Mg₂PtAg (No. 123), neutral platinum vacancy, periodic cell with 32 atoms by PBEsol => mean radial displacement of the defect's first coordination shell (positive outward) -0.031 angstrom, max. displacement of host atoms 0.079 angstrom
SnGeO4 (Pmn21), neutral O vacancy (next to 2 Ge and 1 Sn), 24-atom cell by PBE => mean radial displacement of the defect's first coordination shell (positive outward) -0.129 angstrom, max. displacement of host atoms 0.535 angstrom
LiCoSc₂ (No. 225), neutral lithium-on-scandium antisite defect, periodic cell with 32 atoms by r2SCAN => mean radial displacement of the defect's first coordination shell (positive outward) -0.017 angstrom, max. displacement of host atoms 0.113 angstrom
InGaAl₄Sb₆ (No. 156), neutral aluminum-on-antimony antisite defect (site 4 of 6), periodic cell with 36 atoms by PBE => mean radial displacement of the defect's first coordination shell (positive outward) -0.134 angstrom, max. displacement of host atoms 0.168 angstrom